DFT results

hydrogen interstitial (H_i) in a-In-Ga-Mg-O with In:Ga:Mg = 1:1:1 / r2SCAN (remark: a learned potential made the glass; probably too shallow; leaves out levels buried in the valence band) / scatter (standard deviation) over sites of the occupied Kohn-Sham level of H, q = -1: 0.22 eV